First-principles data

According to TASK, orthorhombic SrMgZn2F8 (Cmmm, #65) (+2.4% biaxial strain in the (001) plane, other dimensions held) has a calculated energy band gap of 7.45 eV.
At the r2SCAN level, monoclinic Zn3SbI3 (Pm, #6) shows a calculated energy band gap of 1.47 eV.
According to r2SCAN, trigonal SrAg2Se2 (P-3m1, #164) has a calculated energy band gap of 1.00 eV.
According to PBEsol, In4PSb3 (R3m) (-4.5% biaxial strain in the (0001) plane) has a calculated energy band gap of 0.00 eV.
At the HSE06 level, Ta2PtPd (Cmmm) (+1.5% biaxial strain in the (001) plane) shows a calculated energy band gap of 0.00 eV.
According to GW (G0W0@r²SCAN), orthorhombic Hg2Mg2S3Se (Pmm2, #25) has a calculated energy band gap of 1.95 eV.
According to HSEsol, trigonal SrIn2H2 (P-3m1, #164) has a calculated energy band gap of 0.00 eV.
According to r²SCAN-L, AlB2-type TiB2 (P6/mmm, #191) (+2.4% biaxial strain in the (10-10) plane, other dimensions held) has a calculated energy band gap of 0.00 eV. In experiments on unstrained TiB2 (P6/mmm), the band gap is 0 eV (a metal, no gap).
According to TPSSh, AgAuInBS4 (I-4) has a calculated energy band gap of 1.40 eV.
According to optB86b-vdW, hexagonal WS2 (P63mc, #186) (on the lattice of SnS2) has a calculated energy band gap of 0.00 eV. In experiments on unstrained WS2 (P63/mmc), the band gap is 1.35 eV (indirect).
At the TPSS level, orthorhombic Hf4CN3 (Cmmm, #65) shows a calculated energy band gap of 0.00 eV.
At the HISS level, monoclinic CsKCd2As2 (C2/m, #12) shows a calculated energy band gap of 0.76 eV.
At the QSGW level, rhombohedral ZnSc2HfO6 (R-3, #148) shows a calculated energy band gap of 7.47 eV.
According to SCAN, trigonal CoPd2Si6 (P-3m1, #164) has a calculated energy band gap of 0.00 eV.
At the HSE06 level, orthorhombic HfO2 (Pca21, #29) (+1% biaxial strain in the (100) plane) shows a calculated energy band gap of 6.01 eV. In the lab, unstrained HfO2 (phase not stated) shows a band gap of 5.68 eV (approximate value).
At the HSE06 level, trigonal B2Al4AsSb5 (P3m1, #156) (+2.25% shear strain between [0001] and [1-100]) shows a calculated energy band gap of 0.38 eV.
According to HSE06, tetragonal Al7NP6 (I-4m2, #119) has a calculated energy band gap of 2.19 eV.
At the PBEsol level, stannite Cu2HgGeS4 (-1.5% uniaxial strain along [110]) (remark: doubtful: the gap is so narrow that the bands may be crossed or inverted) shows a calculated energy band gap of 0.05 eV. In experiments on unstrained Cu2HgGeS4 (high-temperature orthorhombic, Pmn21), the band gap is 1.6 eV.
At the HSE06 level, cubic Gd3GaO (Pm-3m, #221) (-2.4% uniaxial strain along [001]) (remark: not the ground state) shows a calculated energy band gap of 0.00 eV.
According to HSEsol, monoclinic NiBi2 (C2/m, #12) has a calculated energy band gap of 0.00 eV.
According to HSE06, monoclinic LuInNb2O8 (Cm, #8) has a calculated energy band gap of 5.02 eV.
At the HSE06+D3 level, monoclinic B2BrI5 (Pm, #6) (at 8 GPa) shows a calculated energy band gap of 2.48 eV.
According to r²SCAN-L, hexagonal Pt2Te (P63/mmc, #194) has a calculated energy band gap of 0.00 eV.
According to HSE06+D3(BJ), NSe2O (P-1) (at 2 GPa) has a calculated energy band gap of 1.35 eV.